DFT results

According to LC-ωPBE, Cd substituting for Ag (site 2 of 2) in Sc3PdAg3O8 in C2/m (1 in 6) (remark: doubtful: the cells may differ in a second way, such as a distortion that only some of them made, so their differences needn't come from the stated change) has a calculated widest gap near the Fermi level of 2.218 eV.
At the GGA-PBEsol level, Na3LiNpO5 in Cm (remark: doubtful) shows a mean electron effective mass of 4.00 m_e.